Computed values

We ran PBEsol+SOC on OsO2Cl2 (I4/mmm) and found that its net spin moment is 0.01 μ_B/atom.

When rhombohedral TiCo₂Al₂ (112̄0) (R3m, no. 160) (t_film = 8.2 Å) is calculated with PBEsol (remark: doubtful: the cells may differ in a second way, such as a distortion that only some of them made, so their differences needn't come from the stated change), the surface energy is 1.65 J/m².